AlPt$_{6}$Sc (P4/mmm), neutral boron interstitial ($\mathrm{B_{i}}$), 32-atom supercell, elemental reference states | optB88-vdW (remark: doubtful: it includes the strain energy of another functional's geometry) | energy of formation 0.33 eV
BaPdP (P-6m2), neutral Ba-on-Pd antisite, 24-atom cell, from the pure elements | DFT-PBEsol | energy of formation 2.03 eV
BC$_{3}$Sc$_{3}$ (P4/mmm), neutral carbon vacancy defect (VC) (next to 6 Sc), 28-atom supercell, elemental reference states | DFT-PBEsol | energy of formation 0.44 eV
ordered CaIrGe$_{0.5}$Si$_{0.5}$ (P4mm), neutral calcium vacancy defect (VCa) (14-fold site), 24-atom supercell, elemental reference states | MACE-MPA-0 (machine-learned potential) | energy of formation 2.04 eV